When the reaction Ga(CH3COO)* + 2 F* → Ga vacancy + GaF2(CH3COO)(g) at a top Ga atom (originally bonded to 3 F and 2 O) on fluorinated beta-Ga₂O₃(010), 11.6 F/nm² (periodic surface cell, 1.37 nm² in area) is calculated with ωB97M-V//r2SCAN+rVV10 (remark: not checked against measurements; the surface is metastable, as it has a lower form), the E_des of the etch product is 5.53 eV. We ran ωB97M-V//r2SCAN+rVV10 on the reaction Al(Me2amd)* + 2 F* → Al vacancy + AlF2(Me2amd)(g) (Me2amd = N,N'-dimethylacetamidinate) at a top Al atom (originally bonded to 5 F) on α-AlF₃(011̄2), 5c site (periodic surface cell, 1.92 nm² in area) (remark: not checked against measurements) and found that its E_des of the etch product is 6.11 eV.